## bare m-HfO2(001) surface, surface Hf atom (bonded to 5 O, and to N of the adsorbate; 0.8 Å below the adsorbate-free surface's top heavy atom) beside intact adsorbed HNMe2, adsorption density 0.95 nm⁻²
r²SCAN ΔSCF on r²SCAN+rVV10 geometries results
remark: its lab check passed, but had no case like this; the surface is metastable, as it has a lower form; its calibration, in a metal, may not carry over; less sure for a transition metal in a compound
Hf 4f7/2 core ionization energy (relative to the vacuum level of the surface with no adsorbate, calibrated using one experimental peak): 22.10 eV